{"compound": "BSb", "space_group": "P4_2/mnm, tetragonal", "method": "PET-OMAD-S (machine-learned potential)", "volume [Å³/atom]": 18.8}
{"compound": "Ga3B3As4Sb2", "space_group": "P3m1, trigonal", "method": "GAM", "volume [Å³/atom]": 20.7}
{"compound": "GdAgS2", "space_group": "R-3m", "method": "r2SCAN", "elastic constant C44 [GPa]": 5.69, "largest spin moment on one atom [μB]": 6.755, "Poisson's ratio (Hill average)": 0.396, "longitudinal speed of sound in a polycrystal [km/s]": 3.794, "transverse speed of sound in a polycrystal [km/s]": 1.575, "elastic Debye temperature [K]": 190.2}
{"compound": "Sn2CoNi9", "space_group": "P4/mmm", "method": "r2SCAN", "volume [Å³/atom]": 12.0}
{"compound": "Pd3Ir", "space_group": "P6_3/mmc, hexagonal", "system": "constrained to the Pd3Co lattice", "method": "LDA", "density of states within about 0.2 eV of the Fermi level [states/eV per atom]": 1.753}
{"compound": "TeAsI", "space_group": "P2_1/m, monoclinic", "system": "biaxial ε_∥ = -1.2%, (100) plane", "method": "CAM-B3LYP", "calculated band gap [eV]": 3.45}
{"compound": "Y3Co7Cu2", "space_group": "R-3m, rhombohedral", "system": "constrained to the Y3Co7Pt2 lattice", "method": "r2SCAN", "net magnetic moment [μB/atom]": 0.74}
{"compound": "Ir8Ni", "space_group": "I4/mmm, tetragonal", "system": "under an applied pressure of 15 GPa", "method": "PBEsol", "volume [Å³/atom]": 13.3}
{"compound": "BaZn2Bi2", "space_group": "I4/mmm", "system": "+1.5% uniaxial strain along [110]", "method": "HSE06", "calculated band gap [eV]": 0.00}
{"compound": "Hf3Cu4SiGe", "space_group": "P-6, hexagonal", "method": "r2SCAN", "lattice constant a [Å]": 6.293, "lattice constant c [Å]": 3.969, "density [g/cm³]": 10.86, "mean distance to the nearest neighbour [Å]": 2.483}
{"compound": "C3H3N7O3", "space_group": "P-1, triclinic", "system": "biaxial ε_∥ = +0.8%, (100) plane", "method": "r²SCAN+D3(BJ)", "calculated smallest direct gap [eV]": 3.365}
{"compound": "YAuTe2", "space_group": "P-3m1", "method": "AM05", "volume [Å³/atom]": 27.1}
{"compound": "AsS", "space_group": "Fm-3m", "method": "mBEEF", "mean Fermi velocity [10⁵ m/s]": 11.45}
{"compound": "2H-NbS2", "space_group": "P6_3/mmc, hexagonal", "system": "under uniaxial strain of +2% in the [11-20] direction", "method": "r²SCAN+D3(BJ)", "volume [Å³/atom]": 19.3}
{"compound": "HgCd2S2Se", "space_group": "R3m, rhombohedral", "system": "constrained to the HgZn2S2Se lattice", "method": "r2SCAN", "calculated band gap [eV]": 0.68}
{"compound": "SrGe3Te4", "space_group": "Pm, monoclinic", "method": "revTPSS", "calculated smallest direct gap [eV]": 0.601}
{"compound": "TaRuFeAl", "space_group": "F-43m", "method": "MACE-MPA-0 (machine-learned potential)", "volume [Å³/atom]": 14.0}
{"compound": "CuZnGaSe3", "space_group": "Cc, monoclinic", "method": "PET-OMat-S (machine-learned potential)", "transverse speed of sound in a polycrystal [km/s]": 2.275, "elastic Debye temperature [K]": 266.0}
{"compound": "ordered Ta0.5Nb0.5Mo", "space_group": "Pmmm, orthorhombic", "system": "biaxial ε_∥ = -3%, (010) plane", "method": "SOGGA", "calculated band gap [eV]": 0.00}
{"compound": "Pb3Sn2HgTe6", "space_group": "C2/m", "method": "r2SCAN", "volume [Å³/atom]": 32.9}
{"compound": "Cr4CP3", "space_group": "C2", "method": "PBEsol+DMFT", "calculated band gap [eV]": 0.00}
{"compound": "Rb4AgI5", "space_group": "Immm, orthorhombic", "system": "constrained to the Rb4KI5 lattice", "method": "TPSSh", "calculated band gap [eV]": 3.10}
{"compound": "Cd5ZnS4TeSe", "space_group": "Pm, monoclinic", "method": "r2SCAN", "lattice constant a [Å]": 5.951, "lattice constant b [Å]": 4.194, "lattice constant c [Å]": 12.69, "density [g/cm³]": 5.045, "mean distance to the nearest neighbour [Å]": 2.525, "β of the conventional cell [°]": 90.17}
{"compound": "RuPd5", "space_group": "C2/m", "system": "+1.6% uniaxial strain along [100]", "method": "MACE-MPA-0 (machine-learned potential)", "volume [Å³/atom]": 15.2}
{"compound": "CrPt4Au3", "space_group": "I4/mmm, tetragonal", "method": "TM", "density of states within about 0.2 eV of the Fermi level [states/eV per atom]": 0.662, "spin polarisation near the Fermi level [%]": 18.95, "largest spin moment on one atom [μB]": 2.902}
{"compound": "Ca4AgSnN2", "space_group": "Amm2, orthorhombic", "method": "r2SCAN", "volume [Å³/atom]": 21.4}
{"compound": "Ga7P6Sb", "space_group": "R3m, rhombohedral", "method": "r2SCAN", "formation energy [eV/atom]": -0.43}
{"compound": "Ru2NiAl", "space_group": "P4/mmm, tetragonal", "method": "HSE06", "density of states within about 0.2 eV of the Fermi level [states/eV per atom]": 0.459, "mean Fermi velocity [10⁵ m/s]": 6.361}
{"compound": "CdMnGe", "space_group": "P4/nmm, tetragonal", "system": "constrained to the CdMnSi lattice", "method": "HSE06", "density of states within about 0.4 eV of the Fermi level [states/eV per atom]": 0.246}
{"compound": "CoNi3Cu4", "space_group": "P-4m2, tetragonal", "method": "PET-OMat-S (machine-learned potential)", "elastic constant C44 [GPa]": 100.6, "Poisson's ratio (Hill average)": 0.327, "longitudinal speed of sound in a polycrystal [km/s]": 5.418, "transverse speed of sound in a polycrystal [km/s]": 2.745, "elastic Debye temperature [K]": 408.9}
{"compound": "Na2CN2", "space_group": "C2/m", "method": "PET-OMat-S+D3(BJ) (machine-learned potential)", "formation energy [eV/atom]": -0.61}
{"compound": "RhCo7", "space_group": "P-6m2, hexagonal", "system": "biaxial ε_∥ = +2.4%, (11-20) plane", "method": "PET-OMat-S (machine-learned potential)", "volume [Å³/atom]": 11.7}